DFT results

Crystal; Symmetry; Case; Functional; Remark; Result
(100) CuLaOTe surface; P4/nmm, No. 129; 10.3 Å thick; GGA-PBEsol; -; "avg. NN distance rNN 2.415 angstrom; slab thickness between the outermost nuclei 8.692 angstrom; shortest interatomic distance 2.215 angstrom"
Al₅Ni₂; R3̄m, No. 166; Ge replacing Al (site 2 of 3), 1 out of 20; GGA-PBE; doubtful: it includes the strain energy of another functional's geometry; substitution energy 0.4 eV